Computed values

* α-cristobalite SiO2(101) with 4.9 single silanols per nm², surface O atom (bonded to 2 Si, and to C of the adsorbate; 1.8 Å below the adsorbate-free surface's top heavy atom) beside intact adsorbed CH2, coverage 0.61 per nm²: r2SCAN+rVV10 (remark: at best metastable, as a reacted form is lower) minimum O–Si bond length 1.72 angstrom, maximum O–Si bond length 1.73 angstrom, bond length between surface O and adsorbate C 1.58 angstrom
* Pt5TlAs (P4/mmm), r2SCAN structure: r2SCAN + SOC resistivity–mean free path product for transport along a, constant-λ approximation 51.1 ×10⁻¹⁶ Ω m², ρλ along the c axis at constant λ 29.6 ×10⁻¹⁶ Ω m², ρ·λ (constant-MFP model, with ρ taken as 3/Tr σ) 41.1 ×10⁻¹⁶ Ω m²
* Mo (Im-3m), step along [010] on the (100) surface, unreconstructed, one layer high, from the vicinal (701) surface with terraces 10.9 Å wide: LDA on rescaled PBEsol geometries (remark: rough, as it depends on the slab's thickness; such dipoles came out smaller than the few measured ones) step-edge dipole p_step per unit cell along the step (positive if the work function drops) 0.026 D
* amorphous-phase Ga₂O₃, O atom (bonded to 3 Ga; 3.30 Å from the defect) at an O vacancy (charge 0; the missing O was bonded to 3 Ga; nearest metals Ga at 1.2 Å, Ga at 1.9 Å, Ga at 2.5 Å, Ga at 3.3 Å and Ga at 3.4 Å): DFT (r2SCAN) (remark: not checked against measurements; a learned potential made the glass; includes a lasting rearrangement of the glass; with the core hole its sign may differ) initial-state contribution to the O 1s binding energy shift from the average over O atoms in the defect-free film 0.17 eV, initial-state contribution to the O 1s binding energy shift, referenced to the same atom with no defect present 0.15 eV
* Ge(001) surface with a 2×1 surface unit cell and Cl termination, reaction GeH4(g) + Cl* → H* + GeH3Cl(g) (exchange with a surface group; the two bonds swap partners) at a surface Ge atom, lateral cell area of 2.56 nm²: r2SCAN+rVV10 d(H-Ge) of the new bond, product 1.53 angstrom
* gas-phase dissociation AlMe3(PH3) → AlMe3 + PH3: CCSD(T)//ωB97X-D3(BJ) (remark: not checked against measurements) bond dissociation energy at 0 K 0.40 eV
* hydroxylated (1̄11) surface of monoclinic ZrO₂, with 4.5 bridging OH groups per nm², reaction [C5H7O2]* + Ru(tmm)(CO)3 → [C5H7O2]Ru(tmm)(CO)2* + CO (Ru(tmm)(CO)3 = tricarbonyl(trimethylenemethane)ruthenium) at a full inhibitor layer of acetylacetone (enol) (bound by Hacac + OH* → C5H7O2* + H2O; 3.0 per nm²), 1.33 nm² periodic slab, gas held at 10 Pa: transition-state theory on r2SCAN+rVV10 (remark: not checked against measurements; from a constrained structure, not a true saddle; the final products' energy is unknown; with estimated vibrations) log10 of the site-normalized net reaction rate in s⁻¹ at 150 °C, with competing channels neglected -55.1, log10 of the site-normalized net reaction rate in s⁻¹ at 250 °C, with competing channels neglected -44.6, log10 of the site-normalized net reaction rate in s⁻¹ at 350 °C, with competing channels neglected -37.5
* intermediate in the aqueous oxidation of the Si-Ge bond of Si(GeH3)2(OH)-GeH3 (a cluster model of SiGe) by peracetic acid, 3 further explicit waters, etchant at 1 mol/L, multistep oxidation; at this point: adduct: ωB97M-V/SMD//B3LYP-D4 Wiberg bond index of the Si–Ge bond to the leaving group 0.86, IAO net charge q(Si) of the central atom 0.83 e, leaving Ge atom charge (IAO) 0.16 e
* gaseous NbO2Cl⁺, doublet, cation of: chlorodioxoniobium: ωB97X-D3(BJ) charge on the Nb atom from Hirshfeld population analysis (HPA) 1.30 e, lowest Hirshfeld (stockholder) charge at any one oxygen centre -0.20 e, most positive O net atomic charge by Hirshfeld partitioning -0.08 e, charge on the Cl atom from Hirshfeld population analysis (HPA) -0.01 e, Hirshfeld spin population ρ_spin(Nb) -0.10, lowest spin population on an individual oxygen atom from Hirshfeld analysis 0.20
* NH₂/NH-terminated amorphous Si₃N₄ (4.3 NH₂/nm², 4.3 NH/nm²), reaction [C2H4S2]H* + MoO2Cl2 → [C2H4S2]MoO2Cl* + HCl at a full inhibitor layer of 1,2-ethanedithiol (bound by ethanedithiol + NH2* → C2H5S2* + NH3; 3.4 per nm²), slab cell with a surface area of 1.16 nm²: r2SCAN+rVV10 (remark: one patch of a glass that a learned potential made; the reference layer relaxed to a lower form; the slab has a lower form) transition-state Bader charge of the reacting S atom -0.46 e, transition-state Bader charge of the reacting H atom 0.34 e, transition-state Bader charge of the reacting Mo atom 2.40 e, transition-state Bader charge of the reacting Cl atom -0.45 e
* bare Cu(111), reaction Hf(NMe2)4 → Hf(NMe2)3* + NMe2* (Hf(NMe2)4 = tetrakis(dimethylamido)hafnium) at a full inhibitor layer of thiophene (bound by thiophene → C4H3S* + ½ H2; 4.7 per nm²), less one molecule per cell,, 1.48 nm² cell: r2SCAN+rVV10 (remark: not checked against measurements; a surface atom is drawn up, over an unknown barrier; an unconfirmed saddle; the inhibitors move aside, over an unknown barrier) saddle-point energy relative to the isolated reactants 1.21 eV, surface reaction barrier starting from the adsorbed state 2.07 eV
* gaseous MoOBr3: ωB97M-V//PBE0-D3(BJ) electronic ground-state spin multiplicity 2
* excess Mo atom in non-crystalline Ru₅₀Ti₅₀, largest interstitial voids as initial sites, relaxed, arithmetic mean over sites: RPBE on r2SCAN geometries (remark: not checked against measurements; a learned potential made the glass) dissolution energy at the saddle point of the lowest-barrier hop, relative to bulk Mo 1.98 eV
* wurtzite AlN with 41.7% Y on the cation sublattice, fully relaxed, one Al₂₈Y₂₀N₄₈ SQS, lowest unconstrained polarization switching pathway found for 48 f.u.: DFT (r2SCAN) (remark: not checked against measurements) energy barrier for polarization reversal 28.8 meV per formula unit
* the product complex of the gas-phase silylation Pt(CH3)3Cp + SiH4 → Pt(SiH3)(CH3)3 + CpH, singlet: PW6B95-D3(BJ)//ωB97X-D3(BJ) (remark: not checked against measurements) enthalpy at 298 K with respect to the infinitely separated reactants -11.6 kJ mol⁻¹
* organosilicate glass (SiCOH) with one methyl group to each Si (modelled as Si22C22O33H66), reaction Si-CH3 + H2 → Si-H + CH4 of one molecule with one Si-CH3 bond, at one 1.86 Å bond picked for a low transition state, with the attacked Si bonded to 2 O and 2 C, and the leaving C to 3 H and 1 Si at angles of 110°, 111° and 112° to the bond: rev-vdW-DF2 on r2SCAN+rVV10 geometries (remark: not checked against measurements; the glass is a bond-switching model) pre-reactive complex energy relative to the separated reactants (free molecule and empty glass) -0.07 eV
* CH₂NC(CH₂)N* → CH₂CN* + CH₂N* on Si-terminated NiSi₂(111): rev-vdW-DF2 (remark: this method missed its lab check) ETS − EIS, with the adsorbed reactant as initial state 0.68 eV
* cesium–mercury neutral-atom pair in isolation, lowest-energy state found, with respect to the isolated atoms: scalar-relativistic Hartree-Fock (remark: not checked against measurements) interaction energy at a separation of 0.4 Å 9232.9 eV, interaction energy at a separation of 0.45 Å 6482.9 eV, interaction energy at a separation of 0.5 Å 4712.6 eV, interaction energy at a separation of 0.6 Å 2650.6 eV, interaction energy at a separation of 0.7 Å 1546.2 eV, interaction energy at a separation of 0.8 Å 947.6 eV
* cell of 16 MgO formula units in the NaCl structure with 2 Be substituting for Mg, epitaxial (001) film, in-plane biaxial strain of +2%, single quasirandom supercell with P1 symmetry, a ≤ b in pseudocubic notation: DFT-PBEsol (remark: the same calculation in r2SCAN+rVV10 missed its lab check; r2SCAN+rVV10 missed a lab check of how strain shifts anatase's soft mode) frequency of the soft mode polarized along a 375 1/cm, frequency of the b-polarised soft phonon 375 1/cm, soft phonon frequency for polarization along c 449 1/cm, soft-mode fraction of the ionic dielectric constant along a 0.19, proportion of the ionic dielectric response along b arising from the soft phonon 0.10, c-axis soft-mode contribution normalized to the c-axis ionic dielectric constant 0.11
* clean TiC(100), reaction BuSH → C4H9S* + H* (by C-H scission; BuSH = butanethiol), 1.21 nm² periodic slab, gas held at 10 Pa: transition-state theory on r2SCAN+rVV10 (remark: this method missed its lab check on sticking probabilities; with estimated vibrations) log10(A / s⁻¹) for the reaction from the adsorbed state at 250 °C 12.6, log10 of the rate constant from the adsorbed state in s⁻¹ at 250 °C 2.2
* single Na atom on freestanding monolayer 1H-TaS₂ with a V_Ta defect, at its adsorption site: rev-vdW-DF2 Na Bader charge 0.88 e, m_Hirshfeld(Na) 0.00 μ_B, M_tot 0 μ_B, nearest-neighbour Na–S distance 2.70 angstrom
* wurtzite GaN, vacancy on the gallium sublattice, charge 0, spin 3/2, about C3v symmetry, nucleus: Ga with 4 N at 1.94 to 1.95 Å, 4.41 Å from the atom with the most spin, mean of 6 alike: PBEsol on HSE06 geometries ⁶⁹Ga nuclear quadrupole coupling eQV_zz/h 2.20 MHz, Voronoi atomic spin population ρ 0.001 electrons
* amorphous In-Ga-Zn oxide (In:Ga:Zn = 4:2:3), In atom (bonded to 6 O; 2.77 Å from the defect) at interstitial H (charge +1; as a hydroxyl; nearest metals Zn at 2.3 Å, Zn at 2.6 Å, Zn at 2.7 Å, In at 2.8 Å and In at 2.8 Å): HSE06 on r2SCAN geometries (remark: such values missed their lab check, which had only other elements; a learned potential made the glass) C_Q (e²qQ/h) of ¹¹⁵In -170 MHz
* gas-phase dissociative ionization e⁻ + 4-NCC6H4NH2 → C7H5N2 (SMILES N#Cc1ccc([NH])cc1) + H⁺ + 2 e⁻, parent molecule: 4-aminobenzonitrile: PBE0-D3(BJ)//ωB97X-D3(BJ) thermodynamic energy threshold E_thr at 0 K 17.53 eV